Calculated properties

Compound; Space group; System; Method; Remark; Computed band gap [eV]
ytterbium cerium selenide YbCeSe₃; Cmcm, orthorhombic; (100)-oriented surface, 8.0 Å thick layer; r2SCAN meta-GGA; "doubtful: the gap is so narrow that the bands may be crossed or inverted; 4f levels left out"; 0.12
Y2NiGe; -; (010) film, about 8 Å thick (on the ordered crystal's own axes), with Fe for the outermost Ni; r2SCAN meta-GGA; -; 0.00
Hf3Ru3Ge2Si; P-62m; -; DFT-LDA; -; 0.00
Cu₃KRb₂AsP; R3m, rhombohedral; -; HSE12; -; 2.34